Computed values

N12 run on trigonal BaSrAg2P2 (P-3m1, #164), (0001) biaxial strain, ε = -3.6% finished: strain energy per atom = 33.03 meV/atom, mean in-plane stress σ∥ (positive = tensile) = -6.531 GPa
non-SCC DFTB (tight binding) run on cubic BN (boron nitride) (F-43m, #216), uniaxial [001] strain of +1.2% finished: strain energy per atom = 1.754 meV/atom, σ_uniaxial (tensile > 0) = 7.350 GPa
PET-OMAD-S (machine-learned potential) run on tetragonal MgZnO2 (P4/nmm, #129), uniaxial [100] strain of -1.5% finished: strain energy per atom = 1.821 meV/atom, σ_uniaxial (tensile > 0) = -4.192 GPa
PET-OMat-S (machine-learned potential) run on rhombohedral Ti2Ge5C7 (R3m, #160), (0001) plane strained biaxially by +2.4%, remaining dimensions unchanged finished: strain energy per atom = 17.45 meV/atom, mean in-plane stress σ∥ (positive = tensile) = 8.657 GPa
PET-OMAD-S (machine-learned potential) run on rhombohedral GaAlP2 (R-3m, #166), (0001) biaxial strain, ε = +3% finished: strain energy per atom = 17.75 meV/atom, mean in-plane stress σ∥ (positive = tensile) = 4.393 GPa
vdW-DF3-opt1 run on trigonal Sn3Ge2S10 (P-3m1, #164), (0001) biaxial strain, ε = -0.8% finished: strain energy per atom = 1.401 meV/atom, mean in-plane stress σ∥ (positive = tensile) = -1.277 GPa
r²SCAN+D3(BJ)-ATM run on monoclinic BiSbAlS4Br (Cm, #8), (001) plane strained biaxially by -2.4%, remaining dimensions unchanged finished: strain energy per atom = 10.54 meV/atom, mean in-plane stress σ∥ (positive = tensile) = -3.152 GPa
r²SCAN run on tetragonal Mg2La2Pd (I4/mmm, #139), (001) biaxial strain, ε = -1.5% (remark: doubtful) finished: strain energy per atom = 2.341 meV/atom
GGA-PBEsol run on triclinic Nb2MoO8 (P1, #1), (001) biaxial strain, ε = +2.4% finished: strain energy per atom = 9.524 meV/atom, mean in-plane stress σ∥ (positive = tensile) = 4.216 GPa
r²SCAN run on orthorhombic GaAlAsSb (Pmm2, #25), (001) biaxial strain, ε = -1.5% finished: strain energy per atom = 3.851 meV/atom, mean in-plane stress σ∥ (positive = tensile) = -1.627 GPa
rVV10 run on trigonal W2Se3Te (P3m1, #156), (0001) biaxial strain, ε = +1.5% finished: strain energy per atom = 5.762 meV/atom, mean in-plane stress σ∥ (positive = tensile) = 2.663 GPa
r²SCAN+D3(BJ) run on monoclinic Ga2Se2S (Cm, #8), (100) biaxial strain, ε = -1.5% finished: strain energy per atom = 4.839 meV/atom, mean in-plane stress σ∥ (positive = tensile) = -2.377 GPa
MACE-MPA-0+D3(BJ) (machine-learned potential) run on K2NiF4-type dicalcium silicate, uniaxial [110] strain of +2.4% finished: strain energy per atom = 5.489 meV/atom, σ_uniaxial (tensile > 0) = 6.662 GPa
SOGGA run on orthorhombic CsNO3 (cesium nitrate) (Pmmn, #59), (100) plane strained biaxially by +2%, remaining dimensions unchanged finished: strain energy per atom = 1.313 meV/atom, mean in-plane stress σ∥ (positive = tensile) = 0.937 GPa
LDA run on Ga2PSb (R3m), -2.4% biaxial strain in the (0001) plane finished: strain energy per atom = 13.38 meV/atom, mean in-plane stress σ∥ (positive = tensile) = -3.892 GPa
r²SCAN run on cubic ScZrRuPt (F-43m, #216), (001) biaxial strain, ε = +1% (remark: doubtful) finished: strain energy per atom = -0.564 meV/atom